Computed values

When monoclinic hafnium tantalum niobium carbide Hf₂TaNbC₄ (space group P2/m, No. 10) (using the Ti₂TaNbC₄ cell parameters) is calculated with DFT (PBEsol), the λe-ph is 0.432 and the conduction-electron mean free path at room temperature is 9.435 nm.

We ran r2SCAN meta-GGA on Ti2CSi (space group Imm2) (remark: doubtful: the cells may differ in a second way, such as a distortion that only some of them made, so their differences needn't come from the stated change) and found that its λe-ph is 1.086 and its conduction-electron mean free path at room temperature is 1.775 nm.

We ran r2SCAN meta-GGA on Sc3InO (space group Pmmm) and found that its λe-ph is 0.271 and its conduction-electron mean free path at room temperature is 6.544 nm.

We ran r2SCAN meta-GGA on cubic intermetallic W₆IrAl (space group Pm3̄, No. 200) and found that its λe-ph is 0.983 and its conduction-electron mean free path at room temperature is 2.265 nm.

We ran DFT (PBEsol) on cubic intermetallic Zr₆PtCu (space group Pm3̄, No. 200) (remark: doubtful) and found that its λe-ph is 1.352 and its conduction-electron mean free path at room temperature is 1.363 nm.

When cubic intermetallic MgScAuCu (space group F4̄3m, No. 216) (using the MgScIrCu cell parameters) is calculated with DFT (PBEsol), the λe-ph is 0.363 and the conduction-electron mean free path at room temperature is 7.460 nm.

We ran r2SCAN meta-GGA on cubic palladium nickel antimonide PdNiSb (space group F4̄3m, No. 216) and found that its λe-ph is 0.431 and its conduction-electron mean free path at room temperature is 7.602 nm.

When SrLaAgGe (space group F-43m) is calculated with r2SCAN meta-GGA, the λe-ph is 0.114 and the conduction-electron mean free path at room temperature is 25.63 nm.

We ran r2SCAN meta-GGA on cubic intermetallic MgHfCuZn (space group F4̄3m, No. 216) and found that its λe-ph is 0.320 and its conduction-electron mean free path at room temperature is 9.136 nm.

When orthorhombic molybdenum nickel silicide MoNiSi (space group Imma, No. 74) (using the MoNiGa cell parameters) is calculated with r2SCAN meta-GGA, the λe-ph is 0.631 and the conduction-electron mean free path at room temperature is 2.876 nm.

We ran r2SCAN meta-GGA on cubic scandium nitride Sc₄N₃ (space group Pm3̄m, No. 221) and found that its λe-ph is 0.264 and its conduction-electron mean free path at room temperature is 4.945 nm.

When Ba2TiNbO6 (space group Fm-3m) is calculated with r2SCAN meta-GGA, the λe-ph is 0.203 and the conduction-electron mean free path at room temperature is 11.24 nm.